Computed values

* amorphous InGaZnO4 (cooled at 3 K/ps), O atom (bonded to 2 In and 1 Zn; 3.97 Å from the defect) at interstitial H (charge -1; as H on metal; nearest metals Zn at 1.6 Å, Ga at 2.0 Å, Zn at 2.2 Å, Zn at 2.8 Å and Ga at 2.9 Å): r²SCAN (remark: not checked against measurements; a learned potential made the glass; usually not the lowest form at this charge; without the cell's charged background, about 0.2 eV higher per unit of positive charge; with the core hole its sign may differ) initial-state O 1s binding-energy shift (relative to its element's mean in the defect-free film) -0.39 eV, initial-state O 1s binding-energy shift (relative to the same atom without the defect) 0.07 eV